DFT results

Q: What does HSE give for S on N's site next to a vacancy of N in wurtzite GaN (P63mc) (net spin 0 μB at charge +2 and 1 μB at charge +1) (remark: the pair isn't bound at some charges; from an extrapolated curve; such barriers missed their lab check, and real ones can be far lower)?
A: The E_b,n (classical, CC diagram, q = +2 before capture) is 0.01 eV.

Q: What does PBEsol on HSE06 geometries give for Si_Zr–N_O in monoclinic zirconium dioxide (P2_1/c) (charge 0, spin 1/2, on the O site with 4 Zr at a mean 2.21 Å, about C1 symmetry, nucleus: O with 3 Zr at 2.04 to 2.12 Å, 2.64 Å from the atom with the most spin) (remark: this charge is never the stable one)?
A: The isotropic hyperfine interaction with the oxygen-17 nucleus is -3.60 MHz, the ¹⁷O dipolar hyperfine coupling T (A∥ = a_iso + 2T) is -2.50 MHz, the ¹⁷O quadrupolar coupling constant C_Q is -1.19 MHz and the spin-up minus spin-down electron count in the atom's Voronoi cell is 0.015 electrons.